{"formula": "Ce2InO2(103) surface", "sg": "I4/mmm, No. 139", "xc": "r2SCAN", "remark": "on (103), next to Ce and In", "energy of CH4's fragments side by side in r2SCAN [eV]": 0.15}
{"formula": "TiRh8(301) surface", "sg": "I4/mmm, No. 139", "xc": "r2SCAN", "remark": "on (301), C next to Rh, H to Rh and Ti", "energy of CH4's fragments side by side in r2SCAN [eV]": -0.41}
{"formula": "Fe2P-type Pt2Ge(11-21) surface", "xc": "r2SCAN", "remark": "on the first side of (11−21), next to Pt", "energy of CH4's fragments side by side in r2SCAN [eV]": -0.07}
{"formula": "Ga2TeSe2(110) surface", "sg": "I4_1md, No. 109", "xc": "r2SCAN", "remark": "on (110), C next to Ga, H to Se", "energy of CH4's fragments side by side in r2SCAN [eV]": 0.45}
{"formula": "palmierite-type Sr3V2O8(10-11) surface", "xc": "r2SCAN", "remark": "on (10−11), C next to Sr, H to O", "energy of CH4's fragments side by side in r2SCAN [eV]": 1.41}